When a surface Al atom (bonded to 5 O, and to N of the adsorbate; 1.9 Å below the adsorbate-free surface's top heavy atom) beside intact adsorbed HNEtMe on non-crystalline Al2O3 carrying 7.2 OH per nm² of surface (surface coverage 0.90 nm⁻²) is calculated with PBEsol ΔSCF on r2SCAN+rVV10 geometries (remark: one small patch, and a learned potential made the glass; the surface is metastable, as it has a lower form; its calibration, in a metal, may not carry over), the Al 2p3/2 XPS peak position on a binding-energy scale zeroed at the adsorbate-free surface's vacuum level and calibrated with one measured line is 79.36 eV.